compound  space group  case  functional  result
Al4P2BiSb  Pmm2  -2.4% uniaxial strain along [010]  PBE+D3(BJ)  E_strain 4.515 meV/atom; σ_uniaxial (tensile > 0) -2.423 GPa
Al4As3Sb  Cm  +0.5% biaxial strain in the (010) plane  GFN1-xTB (tight binding)  E_strain 0.444 meV/atom; direction-averaged in-plane stress σip (positive for tension) 0.593 GPa
zinc-blende cadmium(II) telluride  F-43m  -4.5% [111] uniaxial strain  r2SCAN+rVV10  E_strain 11.27 meV/atom; σ_uniaxial (tensile > 0) -2.150 GPa
wurtzite GaAs  P63mc  +1.5% biaxial strain in the (0001) plane  PBE+D3(BJ)  E_strain 4.992 meV/atom; direction-averaged in-plane stress σip (positive for tension) 2.229 GPa
Cs3TaO8  I-42m  (110) plane strained biaxially by +1.5%  PET-OMat-S (machine-learned potential)  E_strain 0.819 meV/atom; direction-averaged in-plane stress σip (positive for tension) 0.427 GPa
BaPb3  R-3m  -1% [0001] uniaxial strain  PET-MAD-S 1.6 (machine-learned potential)  E_strain 0.466 meV/atom; σ_uniaxial (tensile > 0) -0.443 GPa
willemite-II Si3N4  I-43d  +3% uniaxial strain along [001], other dimensions held  PET-OMAD-S (machine-learned potential)  E_strain 9.564 meV/atom; σ_uniaxial (tensile > 0) 10.57 GPa
rubidium tetrachloroplatinate(II)  P4/mmm  uniaxial strain ∥ [110]: +3%, transverse dimensions constant  PBEsol  E_strain 2.284 meV/atom; σ_uniaxial (tensile > 0) 0.576 GPa
Ag7Cd  Cmmm  +2% biaxial strain in the (010) plane  PET-OMat-S (machine-learned potential)  E_strain 2.311 meV/atom; direction-averaged in-plane stress σip (positive for tension) 0.932 GPa
CdHgS2  P-4m2  (001) plane strained biaxially by -0.75%  PBEsol  E_strain 0.427 meV/atom; direction-averaged in-plane stress σip (positive for tension) -0.336 GPa
Sn2GeSi  Pm  +1.2% shear strain between [010] and [100]  GFN1-xTB (tight binding)  E_strain -1.891 meV/atom; stress in shear 0.118 GPa
MgZn2O3  P-3m1  (0001) plane strained biaxially by +4.5%  PBE  E_strain 37.35 meV/atom; direction-averaged in-plane stress σip (positive for tension) 12.39 GPa
Al2BN3  -  2D slab, in-plane εxx = εyy = +1%  PBE+D3  E_strain 5.603 meV/atom; mean in-plane 2D stress (positive = tensile) 2.344 N/m
Cd2SSe  P3m1  (11-20) plane strained biaxially by -1.5%  PBEsol  E_strain 2.986 meV/atom; direction-averaged in-plane stress σip (positive for tension) -1.062 GPa
AuAg12In3  Pmmm  +1.6% uniaxial strain along [010]  PET-OMAD-S (machine-learned potential)  E_strain 0.982 meV/atom; σ_uniaxial (tensile > 0) 1.133 GPa
indium zinc sulfide  -  2D slab, in-plane εxx = εyy = +2.4%  r2SCAN  E_strain 11.22 meV/atom; mean in-plane 2D stress (positive = tensile) 4.160 N/m
BST 50/50  P4/mmm  shear strain of +4.5% between the [110] and [001] directions  PBE  E_strain 9.059 meV/atom; stress in shear 5.110 GPa
Mo4SSe7  Cm  -0.8% uniaxial strain along [010]  PET-OMat-S+D3(BJ) (machine-learned potential)  E_strain 0.616 meV/atom; σ_uniaxial (tensile > 0) -1.303 GPa
trigonal GST147  -  (0001) plane strained biaxially by +2%  rVV10  E_strain 5.266 meV/atom; direction-averaged in-plane stress σip (positive for tension) 1.253 GPa
Mo2SSeTe2  P3m1  -2% biaxial strain in the (0001) plane  r2SCAN+rVV10  E_strain 11.97 meV/atom; direction-averaged in-plane stress σip (positive for tension) -4.326 GPa
W3MoO12  I4mm  +1% (001) biaxial strain, out-of-plane dimension fixed  PET-OMAD-S (machine-learned potential)  E_strain 4.314 meV/atom; direction-averaged in-plane stress σip (positive for tension) 4.887 GPa
brookite (titanium(IV) oxide)  -  (010) plane strained biaxially by +1.6%  PET-MAD-S 1.6 (machine-learned potential)  E_strain 4.344 meV/atom; direction-averaged in-plane stress σip (positive for tension) 4.032 GPa
HfSSe  P2_1/m  +0.8% [001] uniaxial strain  SevenNet-l3i5+D3(BJ) (machine-learned potential)  E_strain 0.434 meV/atom; σ_uniaxial (tensile > 0) 0.766 GPa
PtCoO2  R-3m  +2% [0001] uniaxial strain  PET-OMat-S (machine-learned potential)  E_strain 6.554 meV/atom; σ_uniaxial (tensile > 0) 9.866 GPa
orthorhombic ZnGeN2  Pna21  +0.5% biaxial strain in the (001) plane  PET-MAD-S 1.6 (machine-learned potential)  E_strain 0.709 meV/atom; direction-averaged in-plane stress σip (positive for tension) 1.984 GPa
Ba2ScTaO6  Pmm2  +3% [100] uniaxial strain  MACE-MPA-0 (machine-learned potential)  E_strain 8.945 meV/atom; σ_uniaxial (tensile > 0) 6.345 GPa
In6AlGaS8  Amm2  (010) plane strained biaxially by +1.2%  PBE  E_strain 1.141 meV/atom; direction-averaged in-plane stress σip (positive for tension) 0.575 GPa
In4PAs2Sb  Pm  uniaxial strain ∥ [010]: -3%, transverse dimensions constant  MACE-MPA-0 (machine-learned potential)  E_strain 7.305 meV/atom; σ_uniaxial (tensile > 0) -2.622 GPa
Fe2Pt3PdNi2  Pmm2  -1.6% [001] uniaxial strain  EAM (force field)  E_strain 0.581 meV/atom; σ_uniaxial (tensile > 0) -0.852 GPa
SiGe  Pm  (001) plane strained biaxially by +2%  PET-OMAD-S (machine-learned potential)  E_strain 8.853 meV/atom; direction-averaged in-plane stress σip (positive for tension) 3.250 GPa
molybdic oxide  Cmcm  +2.4% [001] uniaxial strain  rev-vdW-DF2  E_strain 6.005 meV/atom; σ_uniaxial (tensile > 0) 6.477 GPa
orthorhombic NaH2N  -  +1.5% [001] uniaxial strain  PBEsol+D3(BJ)  E_strain 0.149 meV/atom; σ_uniaxial (tensile > 0) 0.314 GPa